Calculated properties

crystal	system	functional	remark	initial-state contribution to the In 1s binding energy shift from the average over In atoms in the defect-free film [eV]	ΔEB(In 1s, initial state) with respect to the same site in the defect-free cell [eV]
InGaZnO4 in a low-density amorphous state at 5.53 g/cm³	In atom (bonded to 6 O; 3.78 Å from the defect) at interstitial H (charge -1; as H on metal; nearest metals Ga at 1.6 Å, In at 2.5 Å, In at 2.5 Å, Zn at 2.6 Å and Ga at 2.6 Å)	r2SCAN	not checked against measurements; a learned potential made the glass; usually not the lowest form at this charge; without the cell's charged background, about 0.2 eV higher per unit of positive charge; with the core hole its sign may differ	0.18	0.00